Calculated properties

Crystal & Space group & Case & Method & Remark & Result \\
\hline
SnSeTe & C2/m, #12 & - & PET-OMat-S (machine-learned potential) & doubtful: it relaxed to a cell whose proportions differ from the given one's by over 8% & min. optical phonon freq. at Γ (imag. as negative) 46.79 1/cm \\
BeZn3S4 & R3m, #160 & +2.4% uniaxial strain along [1-100], other dimensions held & GGA-PBEsol & - & min. optical phonon freq. at Γ (imag. as negative) 59.66 1/cm; average ε∞ 5.887; directionally averaged long-wavelength refractive index 2.426 \\
HfTaNbAu & F-43m, #216 & - & HSE06 hybrid DFT & without LO-TO splitting & highest phonon wavenumber at q = 0 (without LO–TO splitting) 200 1/cm \\
Mg2ZnCdTe4 & Pm, #6 & - & DFT-LDA & doubtful & average ε∞ 7.129; directionally averaged long-wavelength refractive index 2.670 \\
Cs2Li4BrCl5 & I-42m, #121 & - & HISS+SOC & - & cell volume per atom 25.9 Å³ per atom \\
double perovskite LiLa2NbO6 & - & +1.5% shear strain between [001] and [010] & HSE06 hybrid DFT & - & calculated direct gap Eg,dir 5.221 eV; energy difference ΔE with respect to the unstrained lattice 0.613 meV per atom; τ 1.017 GPa \\
ZrTaSnS6 & P3m1 & - & r²SCAN+D3(BJ) & - & cell volume per atom 21.6 Å³ per atom \\
LiK2AlCl6 & Fm-3m, #225 & - & HSE06 hybrid DFT & - & cell volume per atom 23.5 Å³ per atom \\
CsWBr6 (cesium hexabromotungstate(V)) & R-3m, #166 & +1.5% biaxial strain in the (0001) plane & SevenNet-l3i5 (machine-learned potential) & - & energy difference ΔE with respect to the unstrained lattice 0.413 meV per atom; average in-plane normal stress (+ tensile, − compressive) 0.107 GPa \\
WPt3In2 & P4/mmm, #123 & on the lattice of WNi3In2 & PET-OMat-S (machine-learned potential) & - & min. optical phonon freq. at Γ (imag. as negative) 78.65 1/cm \\
chalcopyrite CuAlSe2 & I-42d & +1.5% uniaxial strain along [110] & GGA-PBEsol & without LO-TO splitting & highest phonon wavenumber at q = 0 (without LO–TO splitting) 355 1/cm \\
TiNbRu2 & P4/mmm, #123 & +2.4% shear strain between [100] and [001] & HSE06 hybrid DFT & without LO-TO splitting & highest phonon wavenumber at q = 0 (without LO–TO splitting) 267 1/cm \\